Simulation summary

Q: What does PBE give for the (110) surface of beta1-NiZn [P4/mmm] (9.4 Å film)?
A: The average DOS within approximately ±0.2 eV of the Fermi level is 0.381 states/eV per atom.

Q: What does LDA+U give for a 2D form of Cu1 O2 Sn1 [No. 99] (4-layer) (remark: doubtful)?
A: The average DOS within approximately ±0.2 eV of the Fermi level is 0.362 states/eV per atom.